{"compound": "carbon (C)", "system": "Li substitutional (Li_C) in a sheet, x_Li = 1.39%", "method": "r2SCAN+rVV10", "remark": "doubtful", "work function [eV]": 3.84}
{"compound": "B2 RuTi (110)", "space_group": "Pm-3m, cubic", "system": "4.4 Å thick film", "method": "r2SCAN", "work function [eV]": 4.44}
{"compound": "orthorhombic platinum silicide (100)", "system": "8.4 Å thick film", "experiment": "PtSi (Pnma): work function = 5.4 eV (approximate mid-value of reported values)", "method": "revPBE", "work function [eV]": 4.93}
{"compound": "Th2S3-type titanium(III) oxide (100)", "system": "15.6 Å thick film", "experiment": "Ti2O3 (R-3c): work function = 3.9 eV (single crystal, (10-12) face, UHV cleaved)", "method": "LDA+U", "work function [eV]": 5.23}
{"compound": "Sn2AsI (11-20)", "space_group": "R-3m, rhombohedral", "system": "6.4 Å thick film", "method": "RPBE", "work function [eV]": 4.01}
{"compound": "ordered Ba0.5Sr0.5Si2 (100)", "space_group": "I-4m2, tetragonal", "system": "6.7 Å thick film", "method": "PBEsol", "work function [eV]": 3.28}
{"compound": "NbWO4 (010)", "space_group": "Cmmm, orthorhombic", "system": "7.0 Å thick film", "method": "optB88-vdW", "work function [eV]": 5.40}
{"compound": "fcc nickel (110)", "system": "3.7 Å thick film", "experiment": "work function = 5.04 eV (fcc, single crystal, (110) face, photoemission)", "method": "PBEsol", "work function [eV]": 4.58}
{"compound": "NiPtGe2", "system": "(010) thin film, around 11 Å in thickness, indices relative to the ordered structure's axes", "method": "PBEsol", "work function [eV]": 4.60}
{"compound": "ScY (11-20)", "space_group": "P-6m2, hexagonal", "system": "10.3 Å thick film", "method": "PBEsol", "work function [eV]": 3.05}
{"compound": "GeSiCSn", "space_group": "P3m1", "system": "(11-20) surface, 5.6 Å film", "method": "PBEsol", "work function [eV]": 4.97}
{"compound": "GaAgNiMn (110)", "space_group": "P4mm, tetragonal", "system": "6.1 Å thick film", "method": "PBE", "work function [eV]": 4.30}
{"compound": "1T-TiSe2", "space_group": "P-3m1", "system": "sheet, 2 layers", "method": "LDA", "work function [eV]": 5.57}
{"compound": "PtMg2Si (10-10)", "space_group": "P6_3/mmc, hexagonal", "system": "11.1 Å thick film", "method": "PBEsol", "work function [eV]": 3.79}
{"compound": "MnFe", "space_group": "P4/mmm", "system": "(110) surface, 5.1 Å film", "method": "LDA", "remark": "doubtful", "work function [eV]": 4.48}
{"compound": "RuHf", "system": "(110) thin film, thickness ~9 Å, Zr replacing the outermost Hf atoms", "method": "vdW-DF-cx", "work function [eV]": 4.43}
{"compound": "NbTiGe4 (110)", "space_group": "F222, orthorhombic", "system": "8.7 Å thick film", "method": "PBE", "work function [eV]": 4.06}
{"compound": "VCoSi", "space_group": "Pnma", "system": "(100) surface, 8.8 Å film", "method": "BLYP", "work function [eV]": 4.48}
{"compound": "Ta2Co", "space_group": "I4/mcm", "system": "(101) surface, 5.8 Å film", "method": "PBE", "work function [eV]": 4.21}
{"compound": "ordered Zr0.5Ti0.5Si (100)", "space_group": "P2_1/m, monoclinic", "system": "5.1 Å thick film", "method": "PBEsol", "work function [eV]": 3.78}
{"compound": "B32 ZnLi (111)", "system": "14.2 Å thick film", "method": "PBE", "work function [eV]": 2.94}
{"compound": "HfTiGeSi3", "space_group": "C2", "system": "(100) surface, 6.5 Å film", "method": "PBE", "work function [eV]": 4.11}
{"compound": "BaNi2As2", "space_group": "C2/m", "system": "(001) surface, 7.8 Å film", "method": "PBEsol", "work function [eV]": 4.09}
{"compound": "KNaGe7", "space_group": "P3m1", "system": "(11-20) surface, 12.6 Å film", "method": "PBE", "work function [eV]": 2.66}